compound; case; functional; remark; result
the aqueous cleavage of the Si-Si bond of SiH2(SiH3)-SiH3 (a cluster model of silicon) by HF; 6 further explicit waters, etchant at 1 mol/L, associative path; LC-ωPBE-D3(BJ)/SMD//B3LYP-D4; this method missed its lab check; "Gibbs energy change ΔG for forming the prereaction complex from the separated reactants at 25 °C 28.7 kJ/mol; free energy of TS1 with respect to the isolated reactants at 25 °C (Si–F formation with 2 H transfers) 88.0 kJ/mol; free energy ΔG of the reaction intermediate referenced to infinitely separated reactants (adduct, 25 °C) 81.5 kJ/mol; Gibbs free energy of TS2 (Si–Si cleavage and H transfer) relative to the separated reactants at 25 °C 118.3 kJ/mol; ΔG of the product complex vs. separated reactants (25 °C) -33.0 kJ/mol"
hydrolytic cleavage of the silicon–oxygen bond of the SiO2 model compound SiF3-OSi(OH)3 by H2O in an aqueous medium; model with 4 extra explicit waters, reacting associatively in pure water; ωB97M-V/C-PCM//B3LYP-D4; this method missed its lab check; "Gibbs energy change ΔG for forming the prereaction complex from the separated reactants at 25 °C 14.4 kJ/mol; ΔG of the first intermediate (adduct) vs. separated reactants at 25 °C 12.1 kJ/mol; relative free energy of the second transition structure (H transfer) at 25 °C, with the sum of the isolated reactants set to zero 19.1 kJ/mol; Gibbs free energy of the second intermediate (adduct) relative to the separated reactants at 25 °C 18.9 kJ/mol; ΔG(separated reactants → H-transfer TS3) at 25 °C 39.9 kJ/mol; Int3 adduct free energy vs. free reactants (25 °C) 28.9 kJ/mol"
aqueous cleavage of the Si-Ge bond of SiH-Ge at a corner of a ten-atom cage cut from silicon and capped with H, as on a (111) face, with Si elsewhere (a cluster model of SiGe) by F⁻; 3 additional explicit water molecules, 1 M etchant, associative mechanism; LC-ωPBE-D3(BJ)/SMD//B3LYP-D4; this method missed its lab check; "Gibbs energy change ΔG for forming the prereaction complex from the separated reactants at 25 °C 31.2 kJ/mol; Gibbs free energy of the first transition state (Si-F bond formation) relative to the separated reactants at 25 °C 65.3 kJ/mol; ΔG of the first intermediate (adduct) vs. separated reactants at 25 °C 60.0 kJ/mol; ΔG of the second intermediate vs. separated reactants (bond broken, new group bound to the center, 25 °C) 97.2 kJ/mol; Gibbs free energy change ΔG from the free reactants to the 3rd intermediate (bond broken, central atom bearing a new group) at 25 °C 109.9 kJ/mol; Gibbs free energy of the fourth transition state (H transfer) relative to the separated reactants at 25 °C 113.9 kJ/mol"
Si–N bond cleavage in the silicon nitride cluster model Si(NHSiH3)F2-NHSiH3 by F⁻ with NH4⁺ in aqueous solution; 3 additional explicit water molecules, 1 M preassociated etchant, associative pathway; ωB97M-V/C-PCM//B3LYP-D4; this method missed its lab check; "Gibbs energy change ΔG for forming the prereaction complex from the separated reactants at 25 °C 25.7 kJ/mol; Gibbs free energy of the first transition state (Si-F bond formation) relative to the separated reactants at 25 °C 36.0 kJ/mol; ΔG of the first intermediate (adduct) vs. separated reactants at 25 °C -12.9 kJ/mol; relative free energy of the second transition structure (H transfer) at 25 °C, with the sum of the isolated reactants set to zero 25.1 kJ/mol; Gibbs free energy of the second intermediate (adduct) relative to the separated reactants at 25 °C 8.6 kJ/mol; G(TS3, Si-O forming) − G(separated reactants) at 25 °C 38.6 kJ/mol"
Si–N bond-breaking reaction between HF and SiF3-N(SiH3)2 (silicon nitride in the cluster approximation) under aqueous conditions; 1 additional explicit water molecule(s), etchant 1 mol/L, associative pathway; DLPNO-CCSD(T)/CBS//B3LYP-D4 plus ωB97M-V/SMD solvation; this method missed its lab check; "Gibbs energy change ΔG for forming the prereaction complex from the separated reactants at 25 °C 30.7 kJ/mol; Gibbs free energy difference ΔG at 25 °C of transition state 1 (Si-F formation accompanied by H transfer) with respect to the sum of the isolated reactants 47.6 kJ/mol; ΔG of the first intermediate (adduct) vs. separated reactants at 25 °C 39.7 kJ/mol; relative free energy of the second transition structure (H transfer) at 25 °C, with the sum of the isolated reactants set to zero 71.7 kJ/mol; Gibbs free energy of the second intermediate (adduct) relative to the separated reactants at 25 °C 0.9 kJ/mol; G(TS3, Si-O forming) − G(separated reactants) at 25 °C 14.5 kJ/mol"
HF2⁻-induced splitting of the Si–Si linkage in SiHF2-SiH3 (a molecular model of silicon) in water with NH4⁺ present; 3 additional explicit water molecules, 1 M preassociated etchant, associative pathway; DLPNO-CCSD(T)/CBS//B3LYP-D4 plus ωB97M-V/SMD solvation; this method missed its lab check; "Gibbs energy change ΔG for forming the prereaction complex from the separated reactants at 25 °C 28.2 kJ/mol; Gibbs free energy of the first transition state (Si-F bond formation) relative to the separated reactants at 25 °C 27.5 kJ/mol; ΔG of the first intermediate (adduct) vs. separated reactants at 25 °C 4.8 kJ/mol; Gibbs energy change from the separated reactants to transition state 2 (formation of the Si–F bond accompanied by hydrogen transfer) at 25 °C 50.7 kJ/mol; Gibbs free energy of the second intermediate (adduct) relative to the separated reactants at 25 °C 42.9 kJ/mol; TS3 Gibbs energy relative to the reactant asymptote, Si-Si bond rupture, 25 °C 75.0 kJ/mol"
Si(GeH3)3–GeH3 + H3O⁺(aq) (Si–Ge acid hydrolysis, SiGe cluster model); direct reaction in 1 M etchant without forming an adduct, 3 extra explicit solvent waters; LC-ωPBE-D3(BJ)/SMD//B3LYP-D4; "this method missed its lab check; probably too high, as the hydronium must stay beside the bond"; "Gibbs energy change ΔG for forming the prereaction complex from the separated reactants at 25 °C 29.0 kJ/mol; relative Gibbs energy of the TS at 25 °C (Si-O formation, Si-Ge cleavage and 2 H transfers, separated reactants = 0) 204.3 kJ/mol; ΔG of the product complex vs. separated reactants (25 °C) 12.9 kJ/mol"
Ge–O bond cleavage in Ge(OGeH3)(OH)2-OGeH3 (a cluster model of GeO2) by HF together with H3O⁺ in aqueous solution; 3 additional explicit water molecules, 1 M preassociated etchant, associative pathway; ωB97M-V/C-PCM//B3LYP-D4; this method missed its lab check; "Gibbs energy change ΔG for forming the prereaction complex from the separated reactants at 25 °C 38.6 kJ/mol; Gibbs free energy difference ΔG at 25 °C of transition state 1 (Ge-F formation accompanied by H transfer) with respect to the sum of the isolated reactants 26.1 kJ/mol; ΔG of the first intermediate (adduct) vs. separated reactants at 25 °C 5.0 kJ/mol; Gibbs free energy of the second intermediate (adduct) relative to the separated reactants at 25 °C 1.0 kJ/mol; Gibbs energy of the Ge–O cleavage transition state (TS2) at 25 °C measured from the reactants at infinite separation 19.8 kJ/mol; ΔG of the product complex vs. separated reactants (25 °C) 9.6 kJ/mol"